Computed values

monoclinic Cd1 Hg3 Te6 Zn2 [Pm], Se on the Te site (Se_Te) (site 3 of 6), 1 in 12
functional: GW (G0W0@r2SCAN)
calculated largest energy gap near the Fermi level: 0.477 eV
calculated energy gap between occupied and unoccupied states: 0.477 eV

trigonal ordered Ga0.5Al0.5As [P-3m1]
functional: HSE06
average DOS within approximately ±0.2 eV of the Fermi level: 0.273 states/eV per atom
average electron speed at the Fermi level: 7.459 10⁵ m/s

orthorhombic Bi1 In2 S1 [Fddd]
functional: HSE06
average DOS within approximately ±0.4 eV of the Fermi level: 0.264 states/eV per atom

hexagonal Hf5 Si3 [P6_3/mcm], Zr on the Hf site (Zr_Hf) (15-fold site), 10% Zr
functional: WC
average DOS within approximately ±0.4 eV of the Fermi level: 0.495 states/eV per atom

monoclinic ordered PbS0.5Se0.5 [Cm], As on the S site (As_S) (site 3 of 3), 11.1% As
functional: r2SCAN
cell length a: 14.25 Å
b lattice parameter: 4.297 Å
unit cell dimension c: 12.14 Å
avg. dopant–NN distance (6 neighbors): 2.990 Å
relative change in volume per atom: -0.282 %

tetragonal In3 O2 Y6 [I4/mmm], (101) face, 9.1 Å film
functional: HSE06
average DOS within approximately ±0.2 eV of the Fermi level: 0.492 states/eV per atom

tetragonal VIr, (101) face, 8.7 Å film
functional: LDA
average DOS within approximately ±0.2 eV of the Fermi level: 0.974 states/eV per atom

Cu1 Rh3 Ti2, (10-10)-oriented film, about 7 Å thick ({211} on the underlying cubic axes), with Au for the outermost Cu
functional: PBEsol
average DOS within approximately ±0.2 eV of the Fermi level: 0.759 states/eV per atom

monoclinic Al1 B1 Cu4 Ga2 S8 [C2]
functional: HSE06
formation energy: -0.70 eV/atom

hexagonal Cu3 Zn1 [P6_3/mmc]
functional: BEEF-vdW
remark: doubtful: it includes the strain energy of another functional's geometry
formation energy: -0.04 eV/atom
measured: Cu3 Zn1 (phase not stated): formation enthalpy = -0.0781 eV/atom (298 K)

rhombohedral Lu1 Na1 Se2 [R-3m], (11-20) face, 4.0 Å film
functional: LDA
calculated energy band gap: 2.40 eV

trigonal Al3 Ca3 Ge2 Zn1 [P31m], Cu on the Ge site (Cu_Ge), 1 in 6
functional: PBEsol
substitution energy: 1.19 eV